r2SCAN ΔSCF on r2SCAN+rVV10 geometries run on clean Al(111) surface, C atom (in C8H10O2Ru; bonded to 3 H and C; one of 2 alike) of the adsorbed product of the step Ru(dmbd)(CO)3 → Ru(dmbd)(CO)2* + CO* (dmbd = 2,3-dimethylbutadiene), adsorbate coverage of 0.91 per nm² (remark: not checked against measurements; the product may have lower forms) finished: core-level C 1s binding-energy shift (relative to C bonded to 3 H and C in gaseous Ru(dmbd)(CO)3, after adding the adsorbate-free surface's work function) = -1.69 eV, initial-state part of the C 1s shift (relative to C bonded to 3 H and C in gaseous Ru(dmbd)(CO)3, after adding the adsorbate-free surface's work function) = 0.33 eV, final-state (screening) part of the C 1s shift (relative to C bonded to 3 H and C in gaseous Ru(dmbd)(CO)3, after adding the adsorbate-free surface's work function) = -2.02 eV
r2SCAN+rVV10 run on CF2 adsorbate on the clean (0001) surface of titanium, molecular adsorption, coverage 0.84 nm⁻² (remark: the slab's magnetism is unchecked; the slab's magnetism is probably much exaggerated; at best metastable, as a reacted form is lower in r2SCAN+rVV10) finished: deformation energy of the substrate = 0.16 eV, distortion energy of the adsorbate, E_dist,ads = 0.74 eV, interaction energy of the deformed adsorbate and surface = -4.10 eV, nonlocal correlation contribution to the adsorption energy (dispersion) = -0.20 eV, ZPE change on adsorption = 0.02 eV, highest-frequency harmonic mode of the adsorbate = 783 cm⁻¹
HSE06 on r2SCAN geometries run on InGaZnO4 (amorphous, quench rate = 3 K/ps), O atom (bonded to 2 Ga and 2 Zn; 2.30 Å from the defect) at an O vacancy holding one H (charge +1; as H on metal; the missing O was bonded to 1 Ga and 2 Zn; nearest metals Ga at 1.5 Å, Zn at 2.0 Å, Zn at 2.6 Å, Ga at 2.9 Å and Ga at 2.9 Å) (remark: such values missed their lab check; a learned potential made the glass; includes a lasting rearrangement of the glass) finished: ¹⁷O quadrupole coupling C_Q (eQV_zz/h) = 3.48 MHz
r2SCAN+rVV10 run on polar o-Hf0.5Zr0.5O2 co-doped on the cation sublattice with In (3.12%) and Ta (3.12%), zero stress, one Hf15Zr15InTaO64 special quasirandom structure (SQS) finished: Q_Bader(In), mean = 2.04 e, Q_Bader(Hf), mean = 2.73 e, Q_Bader(Zr), mean = 2.69 e, Q_Bader(Ta), mean = 3.04 e, Q_Bader(O), mean = -1.35 e
transition-state theory with Eckart tunneling on ωB97M-V//ωB97X-D3(BJ) run on the gas-phase protolysis SiHCl3 + HI → SiHCl2I + HCl (remark: this method missed its lab check on rates) finished: base-10 logarithm of the limiting high-pressure rate constant k∞ in cm³ molecule⁻¹ s⁻¹ at 100 °C = -36.9, base-10 logarithm of the limiting high-pressure rate constant k∞ in cm³ molecule⁻¹ s⁻¹ at 200 °C = -31.8, base-10 logarithm of the limiting high-pressure rate constant k∞ in cm³ molecule⁻¹ s⁻¹ at 300 °C = -28.4, base-10 logarithm of the limiting high-pressure rate constant k∞ in cm³ molecule⁻¹ s⁻¹ at 400 °C = -26.0
ωB97M-V without VV10//ωB97X-D3(BJ) run on gaseous YH(OMe)2, name: hydridodimethoxoyttrium finished: magnitude of the dipole moment = 2.58 D
CCSD(T)//ωB97X-D3(BJ) run on the gas-phase dissociative ionization e⁻ + Au(NH3) → Au⁺ + NH3 + 2 e⁻ (remark: not checked against measurements) finished: 0 K thermochemical threshold energy = 9.68 eV
PBEsol at r2SCAN's lattice run on monoclinic HfO2 [P21/c], Mg on Hf's site, charge 0, C1 symmetry finished: mean Mg–O distance (defect Mg to 4 O neighbours) = 2.071 Å, O–O bond length at the defect = 1.482 Å
r2SCAN on r2SCAN+rVV10 geometries run on α-cristobalite SiO2(101) with 4.9 single silanols per nm², Al atom (in C4H9AlO; bonded to O and C, and to 2 O of the surface) of the adsorbed product of the step O-AlMe(OiPr)* + H → O-Al(OiPr)(CH2)* + H2 (earlier: AlMe2(OiPr) monomer binds at O-H and loses Me as CH4), coverage 0.61 per nm² (remark: the product may have lower forms) finished: Bader charge on Al in the ground state = 2.43 e, q_Bader(Al) with the core hole (hole charge included) = 2.79 e, Bader electron gain ΔN of the adsorbate in response to core ionization (overestimates the transferred charge) = 0.24
rev-vdW-DF2 run on Si-terminated ZrSi2(021) with one Zr atom 1.1 Å below the surface replaced by W, axes c < a < b finished: vertical position of W above the clean surface's outermost atoms = -1.40 Å, W displacement from the ideal lattice site = 0.31 Å, W–Si nearest-neighbour distance = 2.53 Å, net charge on tungsten (Bader partitioning) = 0.25 e, greatest distance moved by a host atom = 0.28 Å
r2SCAN+rVV10 run on bare Mo(110), reaction Ru(tmm)(CO)3 → C7H5O3Ru* + H* (by C-H scission; Ru(tmm)(CO)3 = tricarbonyl(trimethylenemethane)ruthenium) at a full inhibitor layer of butanal (bound by butanal → C4H7O* + ½ H2; 5.9 per nm²), 1.54 nm² cell (remark: not checked against measurements; the inhibitors move aside, over an unknown barrier) finished: reaction energy to the adsorbed products, relative to the separated reactants = 1.98 eV
detailed balance with unit sticking on r2SCAN+rVV10//rev-vdW-DF2 run on SiO adsorbed on Ru(10-15) (remark: the same calculation in rev-vdW-DF2 missed its lab check on binding energies) finished: log10 of the rate constant for desorption in s⁻¹ at 200 °C = -34.0, log10 of the rate constant for desorption in s⁻¹ at 300 °C = -25.2, log10 of the rate constant for desorption in s⁻¹ at 400 °C = -19.0
r2SCAN+rVV10 run on HfCl4 adsorbed on bare TiSi2(001), Strukturbericht type C54, molecular adsorption, coverage 0.64 nm⁻² (remark: partly dissociated, with a bond stretched by over 18%; the thin slab distorts; the surface is metastable, as it has a lower form) finished: sum of the net atomic Bader charges over the adsorbate = -0.85 e, change in work function on adsorption (ΔΦ) = 0.71 eV
PBEsol + Boltzmann transport with electron-phonon scattering run on D022 Pd3Ta [I4/mmm] (remark: the same calculation in r2SCAN missed its lab check) finished: phonon-limited electrical resistivity along a at 295 K = 8.71 μΩ-cm, electrical resistivity due to phonon scattering at 295 K, current along c = 11.7 μΩ-cm, phonon-limited ρ (295 K, from direction-averaged σ) = 9.51 μΩ-cm, EMFP at 295 K (ρλ product / phonon-limited resistivity) = 15.6 nm
GGA-PBEsol run on Y-doped wurtzite AlN with Y on 8.33% of cation sites, (0001) epitaxial film, 0% biaxial strain, alloy modeled by one Al44Y4N48 SQS (remark: not checked against measurements) finished: longitudinal sound velocity v33^D = 9.78 km s⁻¹
HSE run on oxygen vacancy with incorporated hydrogen near the interface between amorphous HfO2 and the amorphous SiO2 beneath it, in the amorphous HfO2, 1.2 Å away from interface 1 (remark: one site in one model; not checked against measurements) finished: H binding energy at fixed charge state q = +1 (free-atom reference, positive = bound) = 3.62 eV, H binding energy at fixed charge state q = 0 (free-atom reference, positive = bound) = 2.68 eV